Calculated properties

Within HSE06, a pair made of Sc replacing Hf and S replacing O in monoclinic HfO2 (charge 0, spin 1/2, on the O site with 3 Hf at a mean 2.08 Å, about C1 symmetry, nucleus: Hf with 6 O at 2.07 to 2.19 Å and 1 S at 2.44 Å, 2.44 Å from the atom with the most spin) (remark: this charge is never the stable one; the isotropic part lacks core polarization) is found to have an A_iso(¹⁷⁷Hf) of -14.7 MHz and a dipolar ¹⁷⁷Hf hyperfine coupling constant T (A∥ = a_iso + 2T) of -0.68 MHz.